formula	symmetry	system	functional	result
cinnabar-type HgSe	P3221	Nb substituting for Hg, 1 in 12	MACE-MPA-0+D3(BJ) (machine-learned potential)	substitution energy -0.23 eV
Y3Pt2AuZn3	#157	substitutional Ni on the Pt site (NiPt), on 1 of 6 sublattice sites	HSE06	density of states within about 0.4 eV of the Fermi level 0.558 states/eV per atom